wurtzite AlN, Fe_Al center, lowest-energy configuration for each charge state
functional: DD-r2SCAN
remark: not checked against measurements
relaxation volume (charge -1, Fermi level at the valence band top): 5.3 Å³
relaxation volume (charge -1, Fermi level at the conduction band bottom): -1.7 Å³
slope of the formation energy with tensile biaxial strain in the (001) plane (charge -1, Fermi level at the valence band top): -222 meV/%
slope of the formation energy with tensile strain under uniaxial stress along [100] (charge -1, Fermi level at the valence band top): -79 meV/%

amorphous In-Ga-Zn oxide (In:Ga:Zn = 5:1:3), Zn atom (bonded to 5 O; to 6 O without the defect; 3.69 Å from the defect) at interstitial H (charge -1; as a hydroxyl; nearest metals In at 2.5 Å, In at 2.6 Å, In at 2.6 Å, In at 2.7 Å and Zn at 3.4 Å)
functional: HSE06 on r2SCAN geometries
remark: such values missed their lab check; a learned potential made the glass; it may ionize in a larger cell; metals trap two of the electrons, and in HSE06 such forms are almost never as stable as charge +1; includes a lasting rearrangement of the glass
quadrupole coupling C_Q of ⁶⁷Zn: 24.0 MHz